When ZrNbTi2Si4 [Pm] is calculated with r2SCAN+SOC, the electronic DOS in a window of about ±0.2 eV centered on the Fermi energy is 0.443 states/eV per atom. When LiAg2AlF6 [Fm-3m] is calculated with MS0, the calculated E_gap is 2.52 eV. When Al6WO12 [R-3] is calculated with PBEsol+U, the calculated E_gap is 3.09 eV. When Co7Cu [Fm-3m] is calculated with EAM (force field) (remark: without LO-TO splitting), the highest Γ-point phonon frequency is 314 cm⁻¹. We ran DFT (LDA) on ZnO [F-43m] (-2.4% uniaxial strain along [110]) and found that its energy difference ΔE with respect to the unstrained lattice is 2.403 meV per atom and its uniaxial stress σ (positive in tension) is -2.775 GPa. When lithium nickel oxide [P21/c] is calculated with DFT (r2SCAN), the maximum zone-centre vibrational frequency of the computational cell is 591.4 cm⁻¹ and the maximum local spin moment is 0.853 Bohr magnetons. We ran r2SCAN-L on Hf2PdSi2 [Immm] (at 4.5 GPa) and found that its calculated E_gap is 0.00 eV. When yttrium niobate [P2/c] (-1.2% uniaxial strain along [100]) is calculated with HISS (remark: without LO-TO splitting), the highest Γ-point phonon frequency is 854 cm⁻¹. Experiment gives unstrained YNbO4 (M fergusonite (monoclinic), C2/c) a highest zone-centre phonon of 815 cm⁻¹ (powder, Raman-active modes only, Raman spectroscopy). When Sr2CuZn [R3m] (+3.6% uniaxial strain along [11-20], other dimensions held) is calculated with DFT (r2SCAN), the mean nearest-neighbor separation is 2.875 Å, the shortest Zn nearest-neighbour distance is 2.528 Å and the maximum distance from Zn to its first-shell neighbors is 2.576 Å. We ran TASK on Cd2STe [Pmn21] and found that its calculated minimum vertical band gap is 1.729 eV. We ran DFT-PBEsol on CsAgPbF6 [P312] and found that its K_0 is 20 GPa. We ran PET-OMat-S (machine-learned potential) on InGaAl2B2Sb6 [Cm] and found that its atomic volume is 27.1 A^3/atom. When Sc2In2YN5 [R3m] is calculated with PET-OMAD-S+D3(BJ) (machine-learned potential), the enthalpy of formation is -1.24 eV/atom. When B2PAs [Pmc21] (+2.4% biaxial strain in the (001) plane) is calculated with DFT-PBEsol, the atomic volume is 13.1 A^3/atom. When Mg4RhAg [P4/mmm] (at 4.5 GPa) is calculated with DFT (r2SCAN), the min. optical phonon freq. at Γ (imag. as negative) is 77.82 cm⁻¹. When In4Co [I4/m] (on the lattice of Mg4Co) is calculated with hybrid DFT (HSE06), the calculated E_gap is 0.00 eV. When AgPN2 [I-42d] is calculated with BLYP, the min. optical phonon freq. at Γ (imag. as negative) is 99.85 cm⁻¹. When GaSeBr [P21/m] is calculated with HSE06+D3, the calculated E_gap is 2.98 eV. When Ti6HfAl [P-6m2] (+1% biaxial strain in the (0001) plane, other dimensions held) is calculated with DFT-PBEsol (remark: without LO-TO splitting), the highest Γ-point phonon frequency is 274 cm⁻¹. We ran DFT-PBEsol on Hf3PtS7Te [R3m] and found that its atomic volume is 22.2 A^3/atom. When Nb6AlIn2C3 [Cm] is calculated with PET-MAD-S 1.6 (machine-learned potential), the K_0 is 149 GPa. When HfSSe [P3m1] (-1.5% biaxial strain in the (0001) plane) is calculated with PET-MAD-S 1.6+D3(BJ) (machine-learned potential), the energy difference ΔE with respect to the unstrained lattice is 4.938 meV per atom and the half-trace of the in-plane stress tensor (compression negative) is -2.270 GPa. We ran DFT (r2SCAN) on Ba2ScZrO6 [Fm-3m] and found that its elastic-constant Debye temperature T_D is 505.7 K. When cubic magnesium peroxide (-4.5% biaxial strain in the (001) plane, other dimensions held) is calculated with hybrid DFT (HSE06), the mean nearest-neighbor separation is 1.627 Å, the shortest O nearest-neighbour distance is 1.442 Å and the maximum distance from O to its first-shell neighbors is 1.442 Å. We ran PET-MAD-S 1.6 (machine-learned potential) on Zr3RhZn3Ge2 [P-62m] and found that its K_0 is 130 GPa. We ran DFT-PBEsol on Ba3OS2 [P-3m1] (+1.6% uniaxial strain along [1-100]) and found that its calculated E_gap is 1.92 eV. We ran PBE0 on Tl2O [P-3m1] (on the lattice of Cs2O) and found that its calculated minimum vertical band gap is 1.679 eV. We ran r2SCAN+D3(BJ) on CaAcGaO4 [I4mm] (on the lattice of SrAcGaO4) (remark: without LO-TO splitting) and found that its highest Γ-point phonon frequency is 622 cm⁻¹. We ran r2SCAN+D3(BJ)-ATM on BaMg2AgGa [I4mm] and found that its electronic DOS in a window of about ±0.2 eV centered on the Fermi energy is 0.646 states/eV per atom. When ZrTiZn [P4/mmm] is calculated with DFT-PBEsol, the in-plane ρ_0 × λ (⊥ c) is 10.72 10⁻¹⁶ Ω m², the ρ × λ parallel to the c axis is 15.01 10⁻¹⁶ Ω m², the Poisson's ratio (Hill) is 0.392, the polycrystalline longitudinal sound velocity is 4.696 km s⁻¹, the polycrystalline transverse sound velocity is 1.977 km s⁻¹ and the elastic-constant Debye temperature T_D is 255.4 K. We ran DFT (r2SCAN) on Sc4YAlN6 [Amm2] and found that its enthalpy of formation is -1.90 eV/atom. We ran DFT-PBEsol on Mg2CdHgZn2Te6 [P2] (remark: without LO-TO splitting) and found that its highest Γ-point phonon frequency is 265 cm⁻¹.